{"compound": "InCu2F8", "space_group": "I422", "method": "r2SCAN meta-GGA", "mean Bader charge (Cu) [e]": 1.51, "mean Bader charge (In) [e]": 2.25, "mean Bader charge (F) [e]": -0.66}
{"compound": "C9H14AgN3O5", "space_group": "P-1", "method": "r2SCAN+rVV10 shifted to the HSE06 gap", "refractive index at 589 nm (at 22° from a)": 1.60, "refractive index at 589 nm (at 31° from b)": 1.94, "refractive index at 589 nm (at 59° from c)": 2.00}
{"compound": "Rh6Mo5V", "space_group": "Immm", "method": "r2SCAN meta-GGA", "absorption of a small sphere in water (400 to 700 nm) [μm²/μm³]": 7.1, "absorption of a small sphere in water (700 to 1350 nm) [μm²/μm³]": 2.9}
{"compound": "Rh12Mg2P7", "space_group": "P-6", "method": "r2SCAN meta-GGA", "plasma frequency [eV]": 2.05, "rms Fermi velocity [×10⁵ m/s]": 2.32, "resistivity times mean free path [×10⁻¹⁶ Ω m²]": 31.9, "lowest plasma frequency [eV]": 1.52, "highest plasma frequency [eV]": 2.81, "resistivity times mean free path along best axis [×10⁻¹⁶ Ω m²]": 17.4}